Simulation summary

| crystal | symmetry | system | theory | remark | result |
|---|---|---|---|---|---|
| zinc blende Si₀.₅Ge₀.₅ | - | platinum-on-silicon substitution, an ordered alloy, charge +1, spin 1/2, about C3v symmetry, nucleus: Ge with 4 Si at 2.40 to 2.41 Å, 6.12 Å from the atom with the most spin, mean of 3 alike | DD-PBE0 on HSE06 geometries | sensitive to the k-mesh | net spin within the atom's Voronoi cell 0.015 electrons |
| defective SrZrO₃ in the perovskite structure with 1 O vacancy and 2 Zr-site Ga per 8 f.u. | - | lowest arrangement found, stress-free, space group Amm2 | r²SCAN+rVV10 | not checked against measurements | O weight at the valence band maximum (VBM) 0.97 |
| the reaction Ir(EtCp)* + H* → Ir* + EtCpH* on Ir(100) | - | EtCpH: 1-ethylcyclopentadiene | harmonic transition-state theory on optB88-vdW//rev-vdW-DF2 | the same calculation in rev-vdW-DF2 missed its lab check on barriers; only an estimate, as no saddle converged | log10 of the forward rate coefficient in s⁻¹ per surface site at 200 °C, for unit coverages of the reactants -16.7; log10 of the forward rate coefficient in s⁻¹ per surface site at 300 °C, for unit coverages of the reactants -11.4; log10 of the forward rate coefficient in s⁻¹ per surface site at 400 °C, for unit coverages of the reactants -7.6; log10(k_rev/s⁻¹) at 300 °C, per site at unit coverages -3.8 |
| BCl3 adsorbed on β-Si3N4(10-10) with 4.5 NH2 and 4.5 NH per nm² | - | coverage 0.76 per nm², intact | r²SCAN+rVV10 | - | surface deformation energy 0.65 eV; distortion energy of the adsorbate, E_dist,ads 1.74 eV; interaction energy between the deformed adsorbate and the deformed surface -4.14 eV; non-local van der Waals contribution to the adsorption energy -0.34 eV; zero-point energy change upon adsorption (ΔZPE) 0.03 eV; maximum adsorbate vibrational wavenumber (harmonic approximation) 923 cm^-1 |
| AlAs (F-43m) at 6.25% Be occupancy of the Al site (1.4×10²¹ Be atoms per cm³) | - | periodic array of neutral dopants, at the undoped r2SCAN lattice, no spin-orbit coupling | LAK on r²SCAN geometries | not checked against measurements | E_VBM − EF 0.227 eV; distance of the Fermi level below the bottom of the conduction band 2.367 eV |
| a 6-layer stack of WS2 in AbA BcB CaC BcB CaC AbA stacking | - | sites lettered from the bottom, anions in capitals | r²SCAN+rVV10 | - | in-plane lattice parameter a constrained to the monolayer value 3.173 angstrom; Δφ (electrostatic potential in vacuum, above minus below) -162.6 mV; out-of-plane 2D polarization (positive upward) -1.44 pC/m |
| pristine GaAs(001) c(4×4)β | - | reaction In(CH3)3(g) → In(CH3)2* + CH3* (dissociative adsorption) at the two atoms of one dimer (bare As and bare As), the dimer is the middle one of its block, 1.28 nm² cell | rev-vdW-DF2//r²SCAN+rVV10 | not checked against measurements | E_ads before reaction (negative = bound) -0.52 eV; reaction energy ΔE, separated reactants → product -1.13 eV |
| Cl_O defect in a-In-Zn-O (In/Zn = 1/1) | - | - | HISS | a learned potential made the glass; not checked against measurements; a lower hop is often missed; one hop doesn't show how mobile it is | standard deviation over sites of the lowest single-hop barrier for Cl migration, charge +1 0.64 eV |
| bare ruthenium (0001) substrate | - | band of the C-H stretch of CH bonded to two C and N (2 modes per cell) at the reacting site after the step SiH3(NiPr2) → SiH3* + NiPr2*, 1.0 nm² cell | r²SCAN+rVV10 | not checked against measurements; the product may have lower forms | out-of-plane IR intensity per cell 40 km/mol |
| hexagonal La₂O₃ | - | silicon-on-lanthanum substitution, charge -1, Cs symmetry | RPBE at r²SCAN's lattice | the structure may be metastable in r2SCAN | average distance between the defect Si atom and 2 neighboring O atoms 1.746 angstrom |
| wurtzite BeO | P63mc | B on Be's site next to F on O's site, charge +1, Cs symmetry, atom: the defect's F, with 3 Be as neighbours | DFT (r2SCAN) | - | largest eigenvalue of the on-site force-constant matrix (all other atoms held fixed) 12.9 eV/Å²; on-site force constant along the intermediate principal axis (all other atoms fixed) 11.9 eV/Å²; self-force constant along the softest principal axis with the rest of the lattice frozen 11.2 eV/Å² |
| monoclinic HfO2 | P21/c | Si on Hf's site next to Ta on Hf's site, in its lowest form at each charge | DFT (r2SCAN) | not checked against measurements | relaxation volume (charge state -1, electron reservoir at the VBM) 6.0 Å^3; Ω_rel for q = -1 with EF at the conduction-band minimum 5.1 Å^3; biaxial strain coefficient of the formation energy ((001) plane, tensile strain positive) in charge state -1, Fermi energy at the valence-band maximum 28 meV/%; rate of change of formation energy with axial tensile strain, stress applied along [100] only, charge -1, electron chemical potential at the valence band maximum -116 meV/% |
| clean platinum (111) surface | - | reaction AlMe2* → AlMe* + Me* (further dissociation; following AlMe3 → AlMe2* + Me*; the grafted Al is bonded to three Pt of the surface), 1.07 nm² cell | RPBE//r²SCAN+rVV10 | not checked against measurements; a ligand had already left the adsorbed group, unlike in the equation; its electronic state is in doubt; the starting fragment isn't quite the equation's; the starting surface has a lower form | ΔE‡ (from the start of the path) 1.87 eV; reverse barrier height Eb,rev 0.54 eV |
| monoclinic ZrO2 | P21/c | F on O's site next to La on Zr's site, charge +1, spin 1/2, on the O site with 3 Zr at a mean 2.09 Å, about C1 symmetry, nucleus: F with 2 Zr at 2.10 to 2.25 Å and 1 La at 2.32 Å, part of the defect, 3.11 Å from the atom with the most spin | PBEsol on HSE06 geometries | a lower, rearranged state exists | net spin within the atom's Voronoi cell 0.000 electrons |
| amorphous SiC:H with a hydrogen content of 42 at.% (simulation cell Si₄₀C₄₄H₆₀) | - | reaction Si-CH3 + H2S → Si-SH + CH4 of one molecule with one Si-CH3 bond, at one 1.86 Å bond picked as typical, with the attacked Si bonded to 4 C, and the leaving C to 3 H and 1 Si at angles of 107°, 113° and 114° to the bond | PBE0-D3(BJ) on r²SCAN+rVV10 geometries | the glass is a bond-switching model; the highest of 2 saddles | computed zone-center band gap of the transition-state supercell 2.04 eV |
| rutile SnO₂ | P4₂/mnm | cobalt-on-tin substitution, net spin 3 μB at charge 0 and 4 μB at charge -1, in a metastable form at charge 0 | HISS | such barriers missed their lab check, and real ones can be far lower | classical activation energy for electron capture at charge 0, from the CC diagram 0.71 eV; activation barrier for capture of an electron at charge 0, Marcus model 1.28 eV; Marcus barrier for hole capture in charge state -1 0.00 eV |
| gas-phase dissociative electron attachment e⁻ + Co(CO)2(NO)(NMe3) → Co(CO)2(NO)⁻ + NMe3 | - | - | B2GP-PLYP-D3(BJ)//ωB97X-D3(BJ) | not checked against measurements | 0 K thermochemical threshold energy -0.42 eV |
| reaction Ni(Me-amd)2* → Ni(Me-amd)* + Me-amd* on Al-terminated NiAl(100) | - | Me-amd: N,N'-dimethylacetamidinate | harmonic transition-state theory on rev-vdW-DF2 | this method missed its lab check on barriers | 200 °C forward rate constant, log10(k/s⁻¹) 10.8; 300 °C forward rate constant, log10(k/s⁻¹) 11.1; 400 °C forward rate constant, log10(k/s⁻¹) 11.4; log10(k_rev/s⁻¹) at 300 °C, per site at unit coverages 3.1; log10 of the reactive uptake coefficient per gas-surface collision at T = 300 °C 0.0 |
| amorphous indium gallium zinc oxide with an atomic ratio of In:Ga:Zn = 2:1:2 | - | Ga atom (bonded to 4 O at 1.80 to 1.98 Å), defect-free, quenched sample 6 | r²SCAN with semicore states | such values missed their lab check; a learned potential made the glass | ⁷¹Ga quadrupolar coupling constant C_Q 31.1 MHz |
| reaction SiH3Cl* → SiH2Cl* + H* on Si-terminated C54-TiSi2(111) precovered with 3.9 (Cp) per nm² | - | 1.82 nm² cell | harmonic transition-state theory on r²SCAN+rVV10//rev-vdW-DF2 | the same calculation in rev-vdW-DF2 missed its lab check on clean surfaces' barriers; the layer has a lower arrangement that the search missed; the barrier may be too high, as the path starts above the reactants' lowest state; the path may rise further; only an estimate, as no saddle converged | 200 °C forward rate constant, log10(k/s⁻¹) -0.8; 300 °C forward rate constant, log10(k/s⁻¹) 1.2; 400 °C forward rate constant, log10(k/s⁻¹) 2.7; log₁₀ of the reaction probability per gas-surface collision at 300 °C, without blocking by the layer -10.9 |
| AlN(101̄0) with one NH₂ adsorbed at each top-layer Al site and one H at each top-layer N site | - | Al atom (in C2H8AlN2; bonded to N and C, and to 2 N of the surface) of the adsorbed product of the step N-AlEt2* + N2H4 → N-AlEt(NHNH2)* + C2H6 (earlier: AlEt3 monomer binds at N-H and loses Et as C2H6), coverage 1.08 per nm² | HSE06 ΔSCF on r²SCAN+rVV10 geometries | its lab check passed, but had no case like this; the product may have lower forms | Al 2p3/2 BE shift from the substrate signal -0.21 eV |
| In-Ga-O in the amorphous phase (In:Ga at. ratio 1:5) | - | Ga atom (bonded to 4 O; to 5 O without the defect; 2.79 Å from the defect) at an O vacancy with one H 2.9 Å away (charge -1; as H on metal; the missing O was bonded to 4 Ga; the metals nearest to the vacant site are Ga at 1.4 Å, Ga at 1.5 Å, Ga at 2.4 Å, Ga at 3.5 Å and Ga at 3.8 Å) | LAK on r²SCAN geometries | such values missed their lab check; a learned potential made the glass; metals trap two of the electrons, and in HSE06 such forms are almost never as stable as charge +1 | ⁷¹Ga quadrupolar coupling constant C_Q 15.4 MHz |
| amorphous indium gallium zinc oxide with an atomic ratio of In:Ga:Zn = 1:1:2 | - | O atom (bonded to 1 In, 1 Ga and 1 Zn at 1.85 to 2.26 Å), defect-free, quenched sample 7 | r²SCAN with semicore states | such values missed their lab check; a learned potential made the glass | electric quadrupole coupling constant C_Q of the O-17 nucleus 4.52 MHz |
| amorphous indium gallium zinc oxide with an atomic ratio of In:Ga:Zn = 4:1:1 | - | Zn atom (bonded to 4 O; 3.16 Å from the defect) at interstitial H (charge -1; as a hydroxyl; nearest metals In at 2.6 Å, In at 2.7 Å, In at 2.8 Å, Zn at 3.2 Å and In at 3.2 Å) | DFT (r2SCAN) | such values missed their lab check; a learned potential made the glass; it may ionize in a larger cell; metals trap two of the electrons, and in HSE06 such forms are almost never as stable as charge +1 | C_Q(⁶⁷Zn) 16.6 MHz; electric-field-gradient (EFG) asymmetry η 0.68 |
| Co | Fm3̄m | one helium atom captured by a single vacancy, ferromagnetic, He next to 12 Co | RPBE | - | smallest ħω of the three localized He modes in a rigid host lattice 49 meV; energy quantum of the second-highest of the three localised helium vibrations with the host held fixed 49 meV; highest of the three localised-mode energies of helium (frozen host) 49 meV |
| zinc-blende InP | F-43m | In on P's site, charge +2, spin 1, about C3v symmetry, nucleus: In with 4 In at 2.85 to 3.34 Å, part of the defect and with the most spin | DD-PBE0 on HSE06 geometries | the ground state is unsure | net spin within the atom's Voronoi cell 0.609 electrons |
| zinc-blende-type GaN alloyed with Li and Ta at cation fractions of 12.5% and 12.5%, respectively | - | stress-free, one quasi-random Ga36Li6Ta6N48 cell | DFT (LDA) | not checked against measurements | cell parameter a 4.503 angstrom |
| SiH₂I₂* → SiHI₂* + H* on I-precovered, Si-terminated CoSi₂(111) (6.3 I/nm²) | - | 1.12 nm² cell | RPBE//rev-vdW-DF2 | not checked against measurements; the layer rearranges into a lower form than its reference; the layer has a lower arrangement that the search missed | ΔrE for separately adsorbed species 0.51 eV |
| Al-doped monoclinic Hf₀.₇₅Zr₀.₂₅O₂ (P21/c) with Al on 6.25% of cation sites and charge-compensating vacancies on 1.56% of O sites | - | stress-free, one quasi-random Hf23Zr7Al2O63 cell | HSE06 on r²SCAN+rVV10 geometries | not checked against measurements | computed bandgap energy (counting any defect levels) 5.5 eV |
| reaction Rh(C2H4)2(acac)(g) + 16 H2O(g) → Rh(s) + 9 CO2(g) + 47/2 H2(g) | - | acac: acetylacetonate | ωB97M(2) with measured sublimation enthalpies | the same calculation in ωB97M-V missed its lab check | enthalpy of reaction at 298 K 6.09 eV |
| 4H-SiC | - | complex formed by a silicon vacancy defect and a vanadium-on-silicon substitution, on the hexagonal site of Si and the quasi-cubic site of Si, net spin 1 μB at charge 0 and 2 μB at charge -1 | hybrid DFT (HSE06) | the same atoms are lower as another defect; the spin is unsure; may be a broken-symmetry spin state; such energies were too low in their lab check | vertical emission energy for radiative capture of an electron by the defect in charge state 0 1.32 eV; vertical excitation energy from the defect level to the CBM, initial charge state -1 1.85 eV; vertical emission energy for radiative hole capture at charge state -1 1.29 eV; Franck-Condon photoionization energy for hole release from charge 0 1.82 eV |
| the aqueous oxidation of the Zn-Se bond of Zn(OH)(H2O)2-SeH (a cluster model of ZnSe) by H2O2 | - | 3 further explicit waters, etchant at 1 mol/L, multistep oxidation | r²SCAN-D4/SMD//B3LYP-D4 | this method missed its lab check; the change with temperature is unreliable; the metal has fewer neighbors than in many solids, so may react far more easily than its film; the metal may hold too few waters; ωB97M-V's barriers on metals are below measured ones | log10 k (Eyring, per bond, k in s⁻¹, 80 °C, 1 M etchant) 3.5 |